Task: estimate the LAK ΔSCF on r2SCAN geometries result for a Zn atom (neighbours O at 1.96, 1.96 and 2.04 Å; H at 1.63 Å; nearest metal Zn at 2.96 Å; 1.63 Å from the defect) at interstitial H (charge -1; as H on metal; nearest metals Zn at 1.6 Å, Zn at 1.7 Å, In at 3.2 Å, In at 3.2 Å and Ga at 3.3 Å) in amorphous InGaZnO4 (remark: not checked against measurements; a learned potential made the glass; usually not the lowest form at this charge; without the cell's charged background, about 0.2 eV higher per unit of positive charge).
Answer: Zn 2p core-level binding energy shift relative to the Zn average in the defect-free film -0.21 eV